amorphous SiO₂ film surface with an areal OH density of 4.1/nm², reaction [C2H3O2]* + MoF6 → F* + [C2H3O2]MoF5 at a full inhibitor layer of acetic acid (bound by AcOH + OH* → C2H3O2* + H2O; 3.4 per nm²), A = 1.45 nm², P = 10 Pa | transition-state theory on rev-vdW-DF2//r2SCAN+rVV10 (remark: not checked against measurements; an unconfirmed saddle; one patch of a glass that a learned potential made; the slab has a lower form; with estimated vibrations) | Arrhenius parameter E_a for the rate constant from the adsorbed state at 400 °C 1.36 eV | decadic logarithm of the rate coefficient in s⁻¹ for reaction out of the adsorbed state at 400 °C 3.1 | log10 of the backward rate constant (s⁻¹) at 400 °C 0.3 | log10 of the probability of reaction per gas-surface collision at 400 °C -14.2
the reaction SiCl2* → SiCl* + Cl* on W(110) | RPBE//rev-vdW-DF2 (remark: not checked against measurements) | ΔE_rxn (species adsorbed separately) -1.43 eV